First-principles data

trigonal InGa₂Al₉N₁₂ in P31m, #157 | PET-MAD-S 1.6 (machine-learned potential) | V/N: 11.0 Å3/atom